Simulation summary

[r²SCAN+rVV10] bare anatase TiO2(001), etch step *Ti + *OH + HBr(g) → *Ti-Br + H2O(g) (HBr turning OH into H2O; once the site has reacted with 1 HBr), 1.28 nm² cell (remark: the surface is metastable, as it has a lower form): reaction ZPE change, ΔZPE_rxn (separated products minus separated reactants) = 0.08 eV